Task: estimate the r²SCAN result for Ca12Ni6In (Im-3).
Answer: states at the Fermi level 0.49 per eV per atom

Task: estimate the r²SCAN result for LiSrGe2 (Pnma).
Answer: mean Bader charge (Li) 0.85 e, mean Bader charge (Sr) 1.38 e and mean Bader charge (Ge) -1.12 e

Q: What does r²SCAN give for Mn6RuPt (P4/mmm)?
A: The resistivity times mean free path along worst axis is 26.2 ×10⁻¹⁶ Ω m² and the spin polarisation of current is -26 %.

Task: estimate the r²SCAN result for GaTaO4 (I41md).
Answer: gap slope with pressure 6.2 meV/GPa, theoretical gap slope with log volume -1.45 eV, theoretical least direct gap slope with log volume -1.45 eV and hydrostatic bulk modulus 232 GPa

Task: estimate the HSE result for Sr2CrCl6 (P21/c).
Answer: theoretical band gap 3.34 eV

Q: What does r²SCAN+U+rVV10 give for RbVBr3 (P-3c1)?
A: The electron effective mass is 19.00 electron masses.

Q: What does r²SCAN give for ZrNiAs (P63/mmc)?
A: The mean Bader basin volume (Zr) is 14.2 Å³, the mean Bader basin volume (Ni) is 14.2 Å³ and the mean Bader basin volume (As) is 19.5 Å³.

Task: estimate the r²SCAN+U shifted to the HSE06 gap result for FeP4O11 (P-1).
Answer: refractive index at 589 nm (at 33° from b) 1.61, refractive index at 589 nm (at 19° from c) 1.62 and refractive index at 589 nm (at 54° from a) 1.63

Q: What does r²SCAN give for SrMg2Zn3 (Cmcm)?
A: The quadrupole coupling size (Mg) is 1.55 MHz and the highest NQR line (Mg) is 0.429 MHz.

Q: What does r²SCAN give for ErMgInS4 (Imma)?
A: The distance to the next valence band is 0.00 eV.

Task: estimate the r²SCAN result for LaAu2Ga2 (I4/mmm).
Answer: states at the Fermi level per eV per atom of its element (La 5d) 0.89, states at the Fermi level per eV per atom of its element (La 4f) 0.090, states at the Fermi level per eV per atom of its element (Au 5d) 0.12, states at the Fermi level per eV per atom of its element (Ga 4s) 0.057 and states at the Fermi level per eV per atom of its element (Ga 4p) 0.44

Q: What does r²SCAN+U+rVV10 give for CeMnBr6 (P-31m)?
A: The band centre from the valence band top (filled shells, Br 4p) is -1.68 eV.